r2SCAN+rVV10 run on Pb3SnSe2Te2 (space group P4mm), In substituting for Sn, 1 in 4 finished: a-axis length = 4.431 Å, lattice parameter c = 12.79 Å, average bond length at the dopant site (6 nearest neighbors) = 3.123 Å, ΔV_atom/V_atom = -0.412 %
GGA-PBEsol run on Pt2NiAl4 (space group R-3m), (10-10) surface, 3.6 Å film finished: E_surf = 1.88 J m-2
vdW-DF2 run on AgCdAlTe3 (space group Cm, #8) finished: effective mass of electrons = 0.07 m0
HSE06 hybrid DFT run on LaRh2NiGa4 (space group R-3m), (10-10) surface, 3.6 Å film finished: WF = 3.81 eV
HSE06 hybrid DFT run on RuIrPd(11-20) surface (space group P3m1, #156), 4.1 Å film finished: calculated energy band gap = 0.00 eV
DFT-LDA run on Ag4Al3 (space group R3m), (11-20) surface, 4.4 Å film (remark: doubtful: it includes the strain energy of another functional's geometry) finished: E_surf = 1.40 J m-2
GGA-PBEsol run on In2Al4N3P3 (space group P1, #1) finished: D(E) averaged from about 0.4 eV below to about 0.4 eV above EF = 0.129 states/eV per atom
r2SCAN meta-GGA run on LaLu2NiAl3Ge2 (space group Amm2, #38) finished: ΔHf = -0.74 eV atom⁻¹
r2SCAN+rVV10 run on ZrTiN(010) surface (space group C2/m, #12), 6.3 Å film finished: D(E) averaged from about 0.2 eV below to about 0.2 eV above EF = 0.839 states/eV per atom
DFT-LDA run on InAl3B2As6 (space group P1, #1), substitutional Zn impurity at the B site (site 1 of 2), 1 in 8 (remark: doubtful: it includes the strain energy of another functional's geometry) finished: energy of substitution = -1.99 eV
DFT-LDA run on δ′-Ti2N, substitutional La impurity at the Ti site, 1 in 20 finished: D(E) averaged from about 0.4 eV below to about 0.4 eV above EF = 0.586 states/eV per atom
GGA-PBEsol run on ZrTiAs(100) surface (space group I4/mmm, #139), 3.7 Å film finished: E_surf = 2.08 J m-2
HSE06 hybrid DFT run on BaCrSn2F8 (space group P-1, #2), substitutional In impurity at the Sn site, 1 in 6 finished: calculated gap between the highest occupied and lowest unoccupied levels = 1.696 eV, total spin moment per cell = 11 μ_B, largest local spin magnetic moment μ_spin = 3.183 μ_B
HSE06 hybrid DFT run on Mg3HgZn4Te8 (space group P3m1, #156), neutral Zn antisite on the Mg site (site 2 of 3), 48-atom cell finished: calculated widest gap in the density of states around EF = 1.437 eV, calculated gap between the highest occupied and lowest unoccupied levels = 1.437 eV
SOGGA run on TiTaNiAl5 (space group P4/mmm), Cd substituting for Al (next to 8 Al and 4 Ta), 1 in 20 (remark: doubtful) finished: total spin moment per cell = 3.467 μ_B
optB88-vdW run on PdCrO4(100) surface (space group I41md, #109), 9.5 Å film (remark: doubtful: it includes the strain energy of another functional's geometry) finished: E_surf = 0.67 J m-2
HSE06 hybrid DFT run on HfZr2N (space group Cmc21), (100) surface, 4.8 Å film finished: calculated energy band gap = 0.00 eV
MS1 run on InTaO3(110) surface (space group C2/m, #12), 12.5 Å film finished: electron affinity χ = 3.68 eV
vdW-DF2 run on NbO2 (space group P-1), (100) surface, 8.3 Å film finished: WF = 4.56 eV
GGA-PBEsol run on BaAu2GaSi (space group Cmme), Ni substituting for Au (4-fold site), 1 in 12 finished: energy of substitution = 0.30 eV
HSE06 hybrid DFT run on YScGa (space group P4/nmm, #129) finished: D(E) averaged from about 0.4 eV below to about 0.4 eV above EF = 0.789 states/eV per atom
r2SCAN meta-GGA run on CoNi5(110) surface (space group P4/mmm, #123), 6.9 Å film finished: magnetic moment = 0.95 μ_B/atom
HSE06 hybrid DFT run on TaW2Mo(010) surface (space group Imm2, #44), 4.5 Å film finished: D(E) averaged from about 0.2 eV below to about 0.2 eV above EF = 0.783 states/eV per atom
GGA-PBEsol run on ScInZnSe3(110) surface (space group Cmcm, #63), 3.7 Å film finished: E_vac − E_VBM = 4.81 eV